{"compound": "(100) Ga1 O4 Sb1 surface", "space_group": "I41md", "method": "r²SCAN", "surface energy per unit area [J/m²]": 1.23}
{"compound": "Ba1 Be4 Ir4", "space_group": "P42/n", "method": "r²SCAN", "incompressibility [GPa]": 139}
{"compound": "Ni1 O21 Pb8 Si6", "space_group": "R-3c", "method": "HSE06", "calculated band-gap energy [eV]": 4.34}
{"compound": "Ga2 Hf1 Zn1", "space_group": "P4/mmm", "method": "r²SCAN", "electron-phonon resistivity at 300 K [μΩ·cm]": 8.4}
{"compound": "HgAsO2", "space_group": "P21/c", "system": "gap: G0W0, wavelength: 193, period: 100, width: 30, height: 150", "method": "Meep, on r2SCAN+rVV10 with the gap of G0W0 from r2SCAN", "wire-grid polarizer extinction ratio at 193 nm [dB]": 35.0, "TM transmittance of the wire-grid polarizer at 193 nm [%]": 24}
{"compound": "Ba3 Ge1 O18 Pb3 Ti5", "space_group": "Cm", "method": "r2SCAN with the gap of HSE06, with independent particles", "n_max at 532 nm": 2.35}
{"compound": "Bi3Po2Te2", "space_group": "R-3m", "system": "(0001) surface", "method": "r2SCAN+rVV10", "workfunction [eV]": 4.50}
{"compound": "(001) Co1 Re1 Y1 surface", "space_group": "Imma", "method": "r²SCAN", "surface energy per unit area [J/m²]": 2.09}